Si(111), with one OH on each top Si atom, etch step (*Si)3Si(OH) + HF(g) → (*Si)3SiF + H2O(g) (HF replacing OH), 1.15 nm² cell | r2SCAN+rVV10 | length of the Si–F bond formed in the reaction, in the product geometry: 1.62 Å